Computed values

With GGA-PBEsol, we obtain for Br3 K1 Tl2 (Immm) a volume per atom of 35.2 Å³/atom.
With r²SCAN, we obtain for a B2 YAl(110) slab (7.6 Å slab) a DOS near EF (about ±0.2 eV) of 0.950 states/eV per atom.
Calculations on vanadium substituting for Ti in F2 O3 Sr2 Ti1 (P4/nmm) (doped with 25% vanadium) with r²SCAN yield a net magnetic moment of the simulation cell (spin only) of 1 μ_B and a max. atomic spin moment ms of 0.752 μ_B.
Calculations on a neutral Ni vacancy defect (next to 2 Ni, 4 V and 6 Zr) in Ni1 V1 Zr1 (Amm2) (36-atom host supercell) with r²SCAN yield an average outward breathing displacement of the defect's nearest neighbours of 0.002 angstrom and a displacement d_max of the most displaced host atom of 0.172 angstrom.